Calculated properties

DFT (r2SCAN) run on hexagonal Ru (P63/mmc), free-standing (10-10) slab, 2.35 nm thick,, 20 atomic layers, both faces Ru-terminated and cut 0.78 Å above the next layer, 300 K, current along [1-210], by projection on atomic spheres (remark: magnetic here, unlike the bulk, perhaps spuriously; functionals differ widely on its moments) finished: fraction of the ballistic conductance carried by layer 7 from the top = 4.3 %, fraction of the ballistic conductance carried by layer 8 from the top = 4.1 %, fraction of the ballistic conductance carried by layer 9 from the top = 4.4 %, fraction of the ballistic conductance carried by layer 10 from the top = 4.5 %